We ran DFT-r2SCAN on one F atom captured by the Ir monovacancy in cubic IrAl (space group No. 221) (F next to 6 Al, including the vacancy's formation, F taken from HF with release of H2, removed Ir referred to the pure element) (remark: not checked against measurements; the real crystal is probably full of vacancies, unlike this ideal one) and found that its solution energy E$_{sol}$ excluding zero-point energy is 1.99 eV and its solution energy E$_{sol}$ including zero-point energy is 1.91 eV. When the gas-phase reaction AlBr3(OH2) → AlBr3 + H2O is calculated with a collision-limit estimate on ωB97M-V//PBE0-D3(BJ) (remark: not checked against measurements), the log10 of an upper bound on the high-pressure rate constant in s⁻¹ at 200 °C is 5.0, the log10 of an upper bound on the high-pressure rate constant in s⁻¹ at 300 °C is 7.0 and the log10 of an upper bound on the high-pressure rate constant in s⁻¹ at 400 °C is 8.4.